CaCd15Zn8Se16S8 (space group P1) was studied in HSEsol, where its calculated band gap equals 2.03 eV.